First-principles data

Formula	System	Functional	Remark	Result
Si impurity at the hcp-Ru Σ13(314̄0)[0001] STGB	substituting for Ru 0.7 Å from the boundary plane, one solute atom per 0.83 nm²	r²SCAN	this method missed its lab check	E_seg relative to a substitutional site in bulk Ru (negative if bound) -0.66 eV
Cl at the Ru(0001)/β-Si₃N₄(0001) coincidence interface	one solute atom per 1.58 nm², matched at 25:3 surface cells, rotated by 30°, Si3N4 strained by 2.6% and 2.6%	r²SCAN	not checked against measurements; an idealized interface, with no sites tried inside the Si3N4	min E_seg vs. substitutional solute in bulk Ru (E_seg < 0: segregation favored) -2.94 eV
Ta segregated to the coincidence interface between Ru(0001) and TiN(001)	one solute atom per 1.01 nm², matched at 16:11 surface cells, rotated by 4.3°, TiN strained by 3.1% and -0.2%	PBEsol	not checked against measurements; an idealized interface, with no sites tried inside the TiN	min E_seg vs. substitutional solute in bulk Ru (E_seg < 0: segregation favored) -0.74 eV
copper segregated at the Ru(0001)∥Ta-terminated WC-type TaN(0001) coincidence interface	substituting on the most open Ru site, one solute atom per 1.01 nm², matched at 16:13 surface cells, rotated by 13.9°, TaN strained by 2.2% and 2.2%	r²SCAN	not checked against measurements; an idealized interface, with no sites tried inside the TaN	E_seg relative to a substitutional site in bulk Ru (negative if bound) -0.43 eV